{"compound": "amorphous phase of InGaZnO4 (270 K/ps quench)", "system": "O atom (bonded to 2 In and 1 Zn; 3.32 Å from the defect) at interstitial H (charge +1; as a hydroxyl; nearest metals Zn at 2.3 Å, In at 2.5 Å, Zn at 2.8 Å, In at 2.9 Å and Zn at 3.1 Å)", "method": "HSE06 on r2SCAN geometries", "remark": "such values missed their lab check; a learned potential made the glass", "electric quadrupole coupling constant C_Q of the O-17 nucleus [MHz]": 5.28}